Calculated properties

We ran HSE06 on r2SCAN+rVV10 geometries on a substrate-free ZrO2 film 2 cation layers thick, cut parallel to the (001) plane of the tetragonal P42/nmc crystal (2 adsorbed H2O per face per 26 Å² surface unit cell, indices based on a 3.6 × 3.6 × 5.2 Å unit cell) (remark: not checked against measurements; the film left that phase as it relaxed, and what it became depends on the search; sensitive to the arrangement of H; the k-mesh can miss a band edge) and found that its ionization energy averaged over both surfaces is 6.54 eV, its average electron affinity (EA) of the top and bottom surfaces is 0.82 eV and its calculated band gap (counting any surface states) is 5.71 eV.
We ran HSE06 on r2SCAN+rVV10 geometries on a free-standing (100) film of 5 cation layers cut from polar orthorhombic (Pmn21) HfO2 (indexed on a 3.4 × 5.1 × 3.8 Å cell, bare) (remark: not checked against measurements; the k-mesh can miss a band edge) and found that its ionization energy averaged over both surfaces is 6.12 eV, its average electron affinity (EA) of the top and bottom surfaces is 1.75 eV and its calculated band gap (counting any surface states) is 4.37 eV.